Within DFT (r2SCAN), Fe1 Pd1 W2 (space group Pmm2, no. 25) is found to have a net moment of 0.00 μB per atom.
Within DFT (r2SCAN), CuIn2Si2N5 (space group Pbcn) is found to have an energy of formation of -0.58 eV per atom.
Mg1 S4 Tb2 (space group Cmc21, no. 36) was studied in DFT (r2SCAN) (remark: 4f moments left out), where its net moment equals 0.00 μB per atom.
BaSrZr2O6 (space group Imm2) was studied in hybrid DFT (HSE06), where its theoretical band gap equals 5.02 eV.
MgSb2S4 (space group C2/m) was studied in hybrid DFT (HSE06), where its theoretical least direct gap equals 2.47 eV.
Within DFT (r2SCAN), Ca3Mg2As2S2 (space group R3m) is found to have an energy of formation of -1.55 eV per atom.
Within the RPA on the spins' coupling (on r2SCAN+U's orbitals), orthorhombic YFO is found to have a lead of parallel spins by the RPA of -180 meV per magnetic atom and a coupling across one anion by the RPA of -30.1 meV.
Within DFT (r2SCAN), Ge1 In1 N3 Zn1 (space group Pna21, no. 33) is found to have a volume of 12.6 Å³ per atom.
Within DFT (r2SCAN), La12Ni6Ru (space group Im-3) is found to have a volume of 26.1 Å³ per atom.
Within r2SCAN+U, Cu1 Fe1 La2 O5 (space group P-6m2, no. 187) is found to have a shear modulus of 28 GPa and a Young's modulus of 78 GPa.
Within r2SCAN+U+rVV10, O6 Ta2 Ti1 (space group P42/mnm, no. 136) is found to have a density of 8.00 g/cm³ and an energy above competing phases of 21 meV/atom.
Within r2SCAN+U+rVV10, O2 Pb1 Ti1 (space group Pca21, no. 29) is found to have a density of 7.52 g/cm³, an energy above competing phases of 76 meV/atom and a states at Fermi level of 0.27 per eV per atom.